formula, symmetry, method, result
CsCaBiO3, P21/m, r2SCAN+rVV10, mean electron effective mass 1.90 electron masses
Pd8Se, I4/mmm, r2SCAN meta-GGA, volume 15.2 Å³ per atom
PtSn5Se4, I4/mmm, r2SCAN+rVV10, volume 24.8 Å³ per atom
Sr8As5H, I-4, r2SCAN+rVV10, mean Bader basin volume (Sr) 21.3 Å³; mean Bader basin volume (As) 43.8 Å³; mean Bader basin volume (H) 23.4 Å³
CdSb2, P43212, r2SCAN+rVV10, calculated band gap 0.88 eV
In4GaSn2, R-3m, r2SCAN meta-GGA, width of hyperbolic range 0.00 eV; mean interband ε2 from 800 to 2500 nm 69
Ba2RhIrN2, Pmmm, HSE06 hybrid DFT, calculated band gap with spin-orbit coupling 0.00 eV
LaCu2GaSi, P4/nmm, r2SCAN meta-GGA, "electrons per atom (filled shells, Ga 4s) 1.2; band centre from the Fermi level (filled shells, Ga 4s) -6.29 eV; electrons per atom (filled shells, Ga 4p) 2.4; band centre from the Fermi level (filled shells, Ga 4p) -2.90 eV; electrons per atom (filled shells, Si 3p) 3.3; band centre from the Fermi level (filled shells, Si 3p) -2.84 eV"
NaLi2IrCl8, P-1, r2SCAN+rVV10, calculated least direct gap 0.17 eV
LaHgO2Br, P21/m, HSE06 hybrid DFT, calculated least direct gap 3.87 eV; calculated band gap with spin-orbit coupling 3.76 eV; calculated least direct gap with spin-orbit coupling 3.76 eV
La4ZnIn3, P4/mmm, r2SCAN meta-GGA, "electrons per atom (filled shells, La 5d) 2.3; band centre from the Fermi level (filled shells, La 5d) -1.60 eV; electrons per atom (filled shells, La 4f) 0.1; band centre from the Fermi level (filled shells, La 4f) -0.90 eV; electrons per atom (filled shells, Zn 3d) 9.9; band centre from the Fermi level (filled shells, Zn 3d) -7.10 eV"
TlGaGeF6, C2, r2SCAN meta-GGA, "electrons per atom (filled shells, F 2p) 5.6; band centre from the valence band top (filled shells, F 2p) -3.36 eV"